- monoclinic HfO2 (P21/c), S on O's site next to Sn on Hf's site, charge +1, spin 1/2, on the O site with 3 Hf at a mean 2.08 Å, about C1 symmetry, nucleus: S with 1 Sn at 2.33 Å, 2 O at 2.37 to 2.61 Å and 3 Hf at 2.48 to 2.88 Å, part of the defect and with the most spin: hybrid DFT (HSE06) (remark: this charge is never the stable one) quadrupole coupling eQVzz/h of ³³S -27.6 MHz, field-gradient asymmetry η 0.71, net spin on the atom (in its Voronoi cell) 0.481 electrons, net s spin on the atom (in its PAW sphere) 0.013 electrons, net p spin on the atom (in its PAW sphere) 0.316 electrons, net d spin on the atom (in its PAW sphere) 0.005 electrons
- amorphous GaZnO_x (Ga/Zn = 1/1), O atom (neighbours Ga at 1.84 Å (which has 4 O), Ga at 1.89 Å (4 O), Zn at 2.03 Å (4 O)), defect-free, quenched sample 8, 1 eV broadening, energy scale calibrated to ZnO's measured peak: LAK with a full core hole on r2SCAN geometries (remark: such values missed their lab check; a learned potential made the glass) onset of the O K-edge absorption (where the cross-section reaches 0.25 Mb) 532.50 eV, centroid of the O K-edge absorption (over 528 to 548 eV) 538.53 eV, peak energy of the O K-edge absorption (1st of 3 peaks) 534.5 eV, peak energy of the O K-edge absorption (2nd of 3 peaks) 537.4 eV, peak energy of the O K-edge absorption (3rd of 3 peaks) 542.4 eV
- Mn at the coincidence interface of Cu(111) with two sheets of 2H-MoS2, one solute atom per 1.04 nm², matched at 19:12 surface cells, rotated by 6.6°, MoS2 strained by -0.2% and -0.2%: r2SCAN+rVV10 (remark: the same calculation in r2SCAN missed its lab check; an idealized interface, with no sites tried inside the MoS2; includes a transfer of charge that parted faces wouldn't have) Rice-Wang change in the work of separation per solute atom (negative if embrittling) (solute on the MoS2 fracture surface) 2.33 eV, change in the work of separation per area (solute on the MoS2 fracture surface) 0.36 J/m²
- Si(111) fully capped with H on top Si sites, 7.8 nm⁻² of which have been exchanged for F, one impact of a neutral 50 eV Ar atom, incident along the normal, aimed at a point 0.1 Å from the highest Si atom, on a line that passes 0.10 Å from F 1.6 Å above the top and 0.10 Å from Si at the top, slab at 0 K, depths below the host's highest atom, negative above it: r2SCAN molecular dynamics (remark: one trajectory, not a mean) gain in potential energy (at 0.8 fs) -0.01 eV, gain in potential energy (at 5 fs) 0.14 eV, gain in potential energy (at 9.2 fs) 2.09 eV, gain in potential energy (at 13.5 fs) 13.15 eV, gain in potential energy (at 17.2 fs) 23.20 eV, gain in potential energy (at 20.7 fs) 24.84 eV
- Al(N(CH3)2)2F on Al-terminated D0_23 ZrAl3(110): RPBE//rev-vdW-DF2 (remark: the same calculation in rev-vdW-DF2 missed its lab check on binding energies) harmonic free energy of adsorption at 10 Pa (200 °C) -0.13 eV, harmonic free energy of adsorption at 10 Pa (300 °C) 0.19 eV, harmonic free energy of adsorption at 10 Pa (400 °C) 0.51 eV
- AlN (P63mc), Cr on Al's site at the threading screw (c-type) dislocation, Burgers vector [0001], line along [0001], lowest core structure found, one defect per 10.0 Å of line: DFT (r2SCAN) (remark: this method missed its lab check in Si) binding energy to the dislocation (positive if they attract, Fermi level at mid-gap, charge -1 at the core and 0 in the bulk) 2.18 eV, binding energy to the dislocation (positive if they attract, charge +1) 1.44 eV, binding energy to the dislocation (positive if they attract, charge 0) 2.04 eV, binding energy to the dislocation (positive if they attract, charge -1) 3.00 eV, binding energy to the dislocation (positive if they attract, charge -2) 4.28 eV
- gas-phase reaction [ZnMeCl]2 → 2 ZnMeCl: ωB97M-V//PBE0-D3(BJ) (remark: not checked against measurements) Gibbs energy of reaction at 298 K and 1 bar 27 kJ/mol, Gibbs energy of reaction at 500 K and 1 bar -3 kJ/mol, Gibbs energy of reaction at 700 K and 1 bar -32 kJ/mol
- interstitial hydrogen in amorphous indium aluminum oxide (In:Al = 2:1), mean over sites: DD-PBE0 (remark: a learned potential made the glass; not checked against measurements) lowest single-hop barrier (charge +1, the proton moves to another O) 0.70 eV
- rutile titania (No. 136), V_Ti defect, net spin 0 μB at charge -2 and 1 μB at charge -3, in a metastable form at charge -3: HISS (remark: one charge is never the lowest (negative U); depends on the cell's size; from an extrapolated curve; such values missed their lab check) relaxation energy (charge -3, from the geometry of charge -2) 1.09 eV, Huang Rhys factor (charge -3, from the geometry of charge -2) 16
- ordered Hf0.5Zr0.5O2 (No. 7), S_O defect, on the O site with 2 Hf + 1 Zr neighbours at a mean 2.11 Å, net spin 1 μB at charge +3 and 0 μB at charge +2, in a metastable form at charge +2: DD-r2SCAN (remark: one charge is never the lowest (negative U)) transition level above valence band (+3/+2) 1.18 eV, transition level below conduction band (+3/+2) 5.15 eV
- h-BN (P63/mmc), Al on B's site next to N on B's site, at the measured lattice, charge +1, spin 1/2, about C1 symmetry, nucleus: N with 3 N at 1.34 to 1.40 Å, part of the defect and with the most spin: DD-PBE0 on HSE06 geometries isotropic ¹⁴N hyperfine coupling a 44.3 MHz, axial ¹⁴N hyperfine coupling b (A∥ = a + 2b) 31.9 MHz, quadrupole coupling eQVzz/h of ¹⁴N -5.57 MHz, net spin on the atom (in its Voronoi cell) 0.464 electrons
- amorphous In-Ga-Zn oxide (In:Ga:Zn = 1:4:1), O atom (neighbours Ga at 1.89 Å (which has 5 O), Ga at 2.01 Å (6 O), In at 2.22 Å (5 O)), defect-free, quenched sample 2, 1 eV broadening, energy scale calibrated to ZnO's measured peak: LAK with a full core hole on r2SCAN geometries (remark: such values missed their lab check; a learned potential made the glass) onset of the O K-edge absorption (where the cross-section reaches 0.25 Mb) 531.89 eV, centroid of the O K-edge absorption (over 528 to 548 eV) 538.61 eV, peak energy of the O K-edge absorption (1st of 3 peaks) 534.8 eV, peak energy of the O K-edge absorption (2nd of 3 peaks) 539.5 eV, peak energy of the O K-edge absorption (3rd of 3 peaks) 541.2 eV
- amorphous In-Ga-Zn oxide (In:Ga:Zn = 2:1:1), In atom (bonded to 6 O; 3.85 Å from the defect) at an O vacancy with one H 2.6 Å away (charge -1; as H on metal; the missing O was bonded to 2 In and 2 Zn; the metals nearest to the vacant site are Zn at 1.6 Å, In at 1.9 Å, In at 2.1 Å, Zn at 2.5 Å and Zn at 3.5 Å): DFT (r2SCAN) (remark: not checked against measurements; a learned potential made the glass; metals trap two of the electrons, and in HSE06 such forms are almost never as stable as charge +1; without the cell's charged background, about 0.2 eV higher per unit of positive charge; with the core hole its sign may differ) initial-state In 1s binding-energy shift (relative to its element's mean in the defect-free film) -0.01 eV, initial-state In 1s binding-energy shift (relative to the same atom without the defect) 0.10 eV
- the transition state of the gas-phase ligand exchange SnHCl + SiH4 → SnH2 + SiH3Cl, singlet path: ωB97X-D3(BJ) Si-Cl distance (forming bond) 2.34 Å, Si-Cl Mayer bond order (forming bond) 0.64
- clean GaAs(110) surface, etch step ClF3(g) → ClF (on 1 As) + 2 F (each on 1 Ga) (ClF3 breaking its Cl-F bond), 1.35 nm² cell: r2SCAN+rVV10 (remark: a lower product lies off this path) change in the cell's outward dipole (with the products adsorbed, from the surface before the step) -0.33 e Å
- amorphous InGaO_x (In/Ga = 1/5), O atom (bonded to 3 Ga at 1.88 to 2.18 Å), defect-free, quenched sample 4: LAK on r2SCAN geometries (remark: such values missed their lab check; a learned potential made the glass) quadrupole coupling C_Q of ¹⁷O 3.95 MHz